{"compound": "the aqueous oxidation of the Si-Ge bond of Si(OSiH3)3-GeH3 (a cluster model of SiGe under its native oxide) by HO2⁻", "system": "3 further explicit waters, etchant at 1 mol/L, multistep oxidation", "method": "LC-ωPBE-D3(BJ)/SMD//B3LYP-D4", "remark": "this method missed its lab check; the change with temperature is unreliable; ωB97M-V's barriers for Ge and SiGe are far above those from measured etch rates", "log10 k (Eyring, per bond, k in s⁻¹, 80 °C, 1 M etchant)": 2.3}
{"compound": "gaseous NbCl4(NCO)", "method": "PBE0-D3(BJ)", "total dipole moment [D]": 0.27, "ε_HOMO [eV]": -9.08, "calculated frontier orbital energy gap [eV]": 4.90, "ZPE correction to the electronic energy [kJ mol⁻¹]": 49.7, "S°_298 [J/(mol K)]": 433, "harmonic ν̃ of the most intense IR band [cm^-1]": 2327}
{"compound": "unimolecular decomposition of CH2CHO(g) to CHCHO(g) and H(g)", "system": "parent molecule: vinoxy radical", "method": "CCSD(T)//ωB97X-D3(BJ)", "remark": "not checked against measurements; a species has a lower, rearranged form", "D_0 [eV]": 4.68}
{"compound": "HCl* → Cl* + H* on N-precovered Mo(110) (8.0 N/nm²)", "system": "1.12 nm² surface supercell", "method": "rev-vdW-DF2", "remark": "this method missed its lab check on clean surfaces' barriers", "transition-state energy relative to the separately adsorbed products [eV]": 1.71}
{"compound": "low quartz (SiO2)", "system": "B_Si–Ge_Si center, charge 0, spin 1/2, about C1 symmetry, nucleus: Si with 4 O at 1.61 to 1.62 Å, 3.65 Å from the atom with the most spin", "method": "HSE06", "spin-up minus spin-down electron count in the atom's Voronoi cell [electrons]": 0.000}
{"compound": "AlN:Zn,O (rock salt, Zn cation fraction 8.33%, O anion fraction 8.33%)", "system": "fully relaxed, single Al44Zn4N44O4 SQS", "method": "r2SCAN", "remark": "the same calculation in r2SCAN+rVV10 missed its lab check", "total energy difference with respect to the wurtzite phase [meV per formula unit]": 368.2}
{"compound": "SrTiO3 perovskite", "system": "(111)-oriented film under 0% biaxial strain, space group P-1, pseudocubic axes with a ≤ b ≤ c, single domain, 0 K, constant strain", "method": "LDA", "remark": "the same calculation in r2SCAN+rVV10 missed its lab check; a very soft mode makes the permittivity uncertain normal to the film; functionals disagree over twofold along one direction; functionals disagree on whether it's polar; omits the quantum motion that keeps real SrTiO3 non-polar", "average static permittivity ⟨εs⟩": 930, "static out-of-plane permittivity": 660, "zero-frequency relative permittivity along a": 1130, "total (electronic + ionic) dielectric constant along b": 1220, "c-axis static dielectric constant": 459}
{"compound": "Si0.5Ge0.5(100)-(2×1), with one H on each dimer atom", "system": "C atom (in C5H9N2, which has no bond to the surface; bonded to H and 2 N) of reacted 1,3-dimethylimidazol-2-ylidene (turned into C5H9N2 (with H from the slab, with no bond to the surface)), coverage 0.82 per nm²", "method": "HSE06 ΔSCF on r2SCAN+rVV10 geometries", "remark": "not checked against measurements; one random arrangement of the alloy; other products may be lower; a charge-transfer final state, so the main line may lie higher", "core-level C 1s binding-energy shift (relative to C bonded to 2 N in gaseous IMe) [eV]": 1.01}
{"compound": "amorphous In-Zn oxide (In:Zn = 1:1)", "system": "Zn atom (with a share of the trapped electrons; neighbours O at 2.00, 2.01 and 2.04 Å; nearest metal Zn at 2.59 Å; 1.8 Å from the defect) at an O vacancy (charge 0; the missing O was bonded to 1 In and 3 Zn; nearest metals Zn at 1.4 Å, Zn at 1.8 Å, Zn at 1.9 Å, In at 2.3 Å and Zn at 3.0 Å)", "method": "HSE06 ΔSCF on r2SCAN geometries", "remark": "not checked against measurements; a learned potential made the glass", "Zn 2p BE shift vs. mean Zn BE of the defect-free film [eV]": 0.13}
{"compound": "amorphous mixed oxide of indium, gallium and zinc in the atomic proportions 3:1:2", "system": "O atom (bonded to 3 In and 1 Zn at 1.91 to 2.29 Å), defect-free quenched configuration #3", "method": "LAK on r2SCAN geometries", "remark": "such values missed their lab check; a learned potential made the glass", "¹⁷O quadrupolar coupling constant C_Q [MHz]": -1.53}
{"compound": "m-HfO2", "system": "As_O center, O site in a shell of 3 Hf, mean radius 2.08 Å, charge states +1 and 0 with net moments of 0 μB and 1 μB respectively", "method": "DD-r2SCAN + one-dimensional multiphonon theory with HSE06 coupling", "remark": "it has rearranged away from the named sites; a lower electronic state was found; one charge is never the lowest (negative U); from an extrapolated curve; near or past the s-wave limit, so it only shows fast capture; depends on where the coupling is taken; such values missed their lab check badly, and real capture can be far faster", "direct nonradiative multiphonon electron capture cross section at room temperature, initial charge state +1 [cm²]": 4.8e-15}
{"compound": "SiBr2I surface species on a NbSi2(10-12) slab with silicon termination", "method": "rev-vdW-DF2", "adsorbate net charge from Bader charge analysis [e]": -0.46, "adsorption-induced work function shift Δφ for a surface area of 1.53 nm² per adsorbate [eV]": 0.15, "maximum harmonic vibrational wavenumber of the adsorbate [cm^-1]": 392}